Q: What does r²SCAN give for a (103) slab of CaPrCo4P4 (P4/mmm, #123)?
A: The work function is 3.7 eV.

Task: estimate the r²SCAN result for the (10-1) surface of Zr2Al5Si (P21/m).
Answer: work function 4.1 eV

Task: estimate the r²SCAN result for a (101) slab of CaAlSi (Pnma, #62).
Answer: work function 2.8 eV

Task: estimate the r²SCAN result for the (110) surface of Li2CuSn (F-43m).
Answer: work function 4.0 eV

Task: estimate the r²SCAN result for a (0001) slab of LiMgO (P-3m1, #164).
Answer: work function 3.6 eV

Q: What does r²SCAN give for the (102) surface of Zr5Si4 (P41212)?
A: The work function is 3.8 eV.

Task: estimate the r²SCAN result for a (311) slab of Ir6Zn2B (Fm-3m, #225).
Answer: work function 5.0 eV

Task: estimate the r²SCAN result for the (01-12) surface of Re3B (R-3c).
Answer: work function 4.6 eV

Q: What does r²SCAN give for a (112) slab of Fe2CoNi (P2/m, #10)?
A: The work function is 4.8 eV.

Task: estimate the r2SCAN+rVV10 result for the (100) surface of SnGeSbP (P4mm).
Answer: work function 4.2 eV

Q: What does r²SCAN give for a (311) slab of C15 HfCo2?
A: The work function is 4.2 eV.

Q: What does r²SCAN give for the (331) surface of TiPt2Zn (Fm-3m)?
A: The work function is 4.7 eV.

Task: estimate the r2SCAN+rVV10 result for a (100) slab of InSn (P4/mmm, #123).
Answer: work function 4.1 eV

Q: What does r²SCAN give for a (112) slab of CaCu4Cd2 (I4/mmm, #139)?
A: The work function is 3.8 eV.

Q: What does r²SCAN give for a (211) slab of ScHfAu2 (Fm-3m, #225)?
A: The work function is 3.7 eV.

Task: estimate the r²SCAN result for the (110) surface of CaPd3O4 (Pm-3n).
Answer: work function 4.3 eV

Task: estimate the r²SCAN result for the (10-14) surface of CsAu2Zn (R-3m).
Answer: work function 2.9 eV

Q: What does r²SCAN give for the (100) surface of TaNiB2 (Pnma) (no spin)?
A: The work function is 4.3 eV.

Task: estimate the r²SCAN result for a (10-17) slab of Sc2MgIr2Sb2 (R-3m, #166).
Answer: work function 3.5 eV

Q: What does r²SCAN give for a (110) slab of Li2Ti3Pd2AgIn3 (Imm2, #44)?
A: The work function is 3.4 eV.

Q: What does r²SCAN give for the (100) surface of Sc4Rh3Ir (I4/mmm)?
A: The work function is 4.0 eV.

Task: estimate the r²SCAN result for a (014) slab of DyTaN2 (Pnma, #62).
Answer: work function 3.5 eV

Task: estimate the r²SCAN result for a (101) slab of Mg2Hg (P4/nmm, #129).
Answer: work function 3.5 eV

Task: estimate the r²SCAN result for a (11-24) slab of YZnSi (P6_3/mmc, #194).
Answer: work function 3.8 eV